Q: What does DFT (r2SCAN) give for Ga$_{5}$NpPt (space group #123)?
A: The magnetic moment per atom is 0.00 μ_B/atom.